DFT results

PET-OMat-S (machine-learned potential) predicts that Fe3Ni5Zn2 (#123) (+1.5% equibiaxial strain in (001)) has an atomic volume of 11.7 A^3/atom.
PBE predicts that PtPdBr8 (#44) has a density of 5.470 g/cc, an average nearest-neighbour interatomic distance of 2.486 Å, an a-axis lattice constant of 8.256 Å, a b-axis lattice constant of 8.612 Å, a cell length c of 8.034 Å and a mean first-shell distance ⟨R⟩ for the Br site of 2.553 Å.